Ta8Nb [I4/mmm], (110) surface, 13.9 Å film; HSE06; computed band gap 0.00 eV
LuPdPb [P-62m]; HSE06; computed band gap 0.00 eV
CaLa$_{2}$Cu$_{2}$O$_{6}$(101) surface [I4/mmm], slab thickness = 7.4 Å; HSE06; computed band gap 0.00 eV
RbNaPb$_{2}$As$_{2}$(11-20) surface [P3m1], slab thickness = 6.4 Å; HISS; computed band gap 0.74 eV
TiMoSi(001) surface [Pnma], slab thickness = 8.0 Å; r2SCAN; computed band gap 0.00 eV
Mg2AgGaS4 [Fmm2]; HSE06; computed band gap 3.30 eV
Sc5Ag4Si [P4/mmm]; PBEsol; computed band gap 0.00 eV
CsSmS2 [R-3m]; r2SCAN; computed band gap 0.00 eV
GdNi$_{3}$PdIn [R3m]; HISS; computed band gap 0.00 eV
Ti5Mn4Cu [P4/mmm], (101) surface, 11.6 Å film; PBEsol; computed band gap 0.00 eV
RbNaZnS$_{2}$ [C2/c]; B3PW91; computed band gap 3.80 eV
NbNi$_{8}$(100) surface [I4/mmm], slab thickness = 3.7 Å; optB86b-vdW+SOC; computed band gap 0.00 eV
TaGa$_{2}$Al, (100) thin film, t$_{film}$ ≈ 11 Å, surface ∥ parent {110}_tet, Cd replacing the outermost Al; HSE06; computed band gap 0.00 eV
Ir$_{2}$ZnGa(110) surface [P4/mmm], slab thickness = 8.5 Å; r2SCAN; computed band gap 0.00 eV
Sr2CaI6 [C2/m]; HSE06+D3; computed band gap 4.74 eV
YHfNi [P4/nmm]; r2SCAN+rVV10; computed band gap 0.00 eV
Ag$_{3}$Cu$_{2}$Al$_{3}$ [R3m]; HSE06; computed band gap 0.00 eV
Li$_{4}$ZrTiO$_{6}$ [C2]; GW (G₀W₀@PBEsol); computed band gap 4.96 eV
Tl2Cu2ZrS4 [C2/m], (010) surface, 5.6 Å film; PBEsol; computed band gap 0.95 eV
Ti$_{3}$SiC, (001) thin film, thickness: approx. 12 Å, indexing: ordered cell, substitution: Ta for outermost Ti; HSE06; computed band gap 0.00 eV
CaZn2GaSi [I-4m2]; PBEsol; computed band gap 0.00 eV
YTiPt [P-62m]; r2SCAN; computed band gap 0.00 eV
Ba$_{2}$AlSiP [P2$_{1}$/m]; HSE06; computed band gap 0.63 eV
KScTi$_{2}$O$_{6}$(001) surface [C2/c], slab thickness = 11.7 Å; HSE06; computed band gap 5.07 eV
Pb$_{2}$HgS$_{3}$(100) surface [C2/m], slab thickness = 6.0 Å; HISS+SOC; computed band gap 0.49 eV
TiTaSb(100) surface [I4/mmm], slab thickness = 8.0 Å; r2SCAN; computed band gap 0.00 eV
GaAl$_{3}$P$_{2}$As$_{2}$ [Amm2]; PBEsol; computed band gap 1.13 eV
WCr(001) surface [Imma], slab thickness = 4.3 Å; HSE06; computed band gap 0.00 eV
Mg$_{4}$Hf$_{4}$Cu$_{3}$AgIn$_{4}$ [P-43m]; BEEF-vdW; computed band gap 0.00 eV
MgNiIn(100) surface [Pnma], slab thickness = 4.3 Å; HSE06; computed band gap 0.00 eV
NbSnTe2SSe [Pm]; rVV10; computed band gap 0.00 eV
AgGaS$_{2}$(100) surface [Pmn2$_{1}$], slab thickness = 3.9 Å; MGGAC; computed band gap 2.71 eV [expt.: bulk AgGaS2 (chalcopyrite, I-42d): band gap = 2.64 eV (298 K, direct)]